Formula & Space group & Theory & Remark & Lowest zone-centre optic mode frequency (negative when imaginary) [cm-1] \\
\hline
SrPt4Ga2 & P42/mnm & MACE-MPA-0 (machine-learned potential) & - & 59.03 \\
VSnO4 & I41md & DFT (PBEsol) & - & 122.6 \\
W3Ag & Immm & PET-OMat-S (machine-learned potential) & - & 83.84 \\
lanthanum platinum germanide (LaPt$_2$Ge) & No. 63 & DFT (PBEsol) & - & 55.59 \\
Sc8PdCu2 & C2/m & PET-MAD-S 1.6 (machine-learned potential) & - & 77.14 \\
intermetallic Ru$_2$IrCo$_4$ & No. 160 & MACE-MPA-0 (machine-learned potential) & - & 54.86 \\
silver tin selenide (Ag$_5$SnSe$_6$) & No. 12 & DFT (PBEsol) & - & 55.49 \\
ordered Rb$_{0.6}$Li$_{0.4}$I & No. 71 & DFT (PBEsol) & - & 23.76 \\
titanium niobium germanide (TiNbGe) & No. 189 & DFT (PBEsol) & - & 122.2 \\
strontium gold copper germanide (SrAuCuGe$_2$) & No. 119 & DFT (PBEsol) & - & 23.75 \\
intermetallic VCrRuGa & No. 216 & PET-OMat-S (machine-learned potential) & - & 189.7 \\
ordered In$_{0.6}$Ga$_{0.4}$P$_{0.2}$Sb$_{0.8}$ & No. 44 & DFT (PBEsol) & - & 30.71 \\
molybdenum chromium carbide (MoCrC) & No. 156 & PET-OMat-S (machine-learned potential) & - & 213.8 \\
tantalum vanadium carbide (TaV$_5$C$_4$) & No. 12 & MACE-MPA-0 (machine-learned potential) & - & 35.71 \\
intermetallic TiPtCuAl & No. 216 & DFT (PBEsol) & - & 95.28 \\
Sc4IrNi2 & R-3m & SevenNet-l3i5 (machine-learned potential) & - & 37.37 \\
lanthanum rhodium germanide (LaRhGe) & No. 194 & MACE-MPA-0 (machine-learned potential) & - & 30.99 \\
MgLaZn & P-62m & MACE-MPA-0 (machine-learned potential) & - & 61.05 \\
intermetallic Sr$_2$AgZn & No. 123 & DFT (PBEsol) & - & 64.19 \\
PtAuAg2 & Pmm2 & EAM (force field) & - & 67.90 \\
intermetallic Mg$_5$La$_6$Ag & No. 65 & DFT (PBEsol) & - & 26.61 \\
intermetallic Pd$_3$Au$_4$ & No. 71 & MACE-MPA-0 (machine-learned potential) & - & 45.20 \\
CaZrO3 & R-3 & rigid-ion Morse (force field) & - & 212.7 \\
palladium silver fluoride (PdAg$_2$F$_5$) & No. 15 & DFT (PBEsol) & - & -42.17 \\
InZr$_4$GeN$_2$ & No. 187 & DFT (PBEsol) & - & 72.77 \\
Co8Sn & I4/mmm & DFT (PBEsol) & - & 121.4 \\
cesium tetrafluoroantimonate(III) & No. 5 & SevenNet-0+D3(BJ) (machine-learned potential) & - & 52.13 \\
ordered In$_{0.25}$Ga$_{0.75}$As$_{0.25}$Sb$_{0.75}$ & No. 8 & DFT (PBEsol) & - & 35.57 \\
intermetallic Sc$_8$Hf$_2$Zr & No. 2 & DFT (PBEsol) & doubtful: it relaxed to a cell whose proportions differ from the given one's by over 8% & 81.11 \\
nickel zinc silicide (Ni$_8$ZnSi$_2$) & No. 71 & MACE-MPA-0 (machine-learned potential) & - & 109.4 \\
cesium cadmium arsenide (CsCdAs) & No. 129 & PET-OMAD-S (machine-learned potential) & - & 53.84 \\
scandium gallium oxide (Sc$_3$GaO) & No. 194 & SevenNet-l3i5 (machine-learned potential) & - & -83.52 \\